Simulation summary

r2SCAN meta-GGA run on Cr4MgS8 (R3m, #160) finished: resistivity times mean free path along worst axis = 243 ×10⁻¹⁶ Ω m², spin polarisation of current = 100 %
r2SCAN meta-GGA run on EuSrF4 (P4/mmm, #123) finished: formation energy = -4.2 eV/atom